{"formula": "m-hafnium dioxide", "case": "magnesium–sulfur defect pair (Mg(Hf)–S(O)), charge +2, at a 3-fold site of O, C1 symmetry, local vibrational mode: the 2nd highest of 2, mainly a stretch of O-S", "xc": "r²SCAN", "remark": "its lab check passed, but had no case like this; may lie within the host's longitudinal optical band", "vibrational isotope shift Δν in the harmonic approximation with the defect's S changed from ³²S to ³⁴S [cm^-1]": -5.9}